Calculated properties

Calculations on Sn3S2Se4 in P3m1, trigonal with HSE06 yield a calculated maximum bandgap in the neighbourhood of the Fermi energy of 1.276 eV and a calculated highest occupied to lowest unoccupied eigenvalue gap of 1.276 eV.

Calculations on the (110) surface of fluorite CdF2 in Fm-3m (9.4 Å film) with LDA yield a mean NN distance of 2.252 Å, a separation of the film's two opposite outermost atomic planes of 7.557 Å and a closest atom–atom distance of 2.217 Å.

With PET-MAD-S 1.6 (machine-learned potential), we obtain for delta′-NbN(10-10) (film 7.8 angstroms in thickness) a γ_surf of 2.3 J m⁻².

With PBEsol, we obtain for the (010) surface of CaSc2ZrO6 in P21/c (5.1 Å film) a mean NN distance of 1.982 Å, a separation of the film's two opposite outermost atomic planes of 4.252 Å and a closest atom–atom distance of 1.934 Å.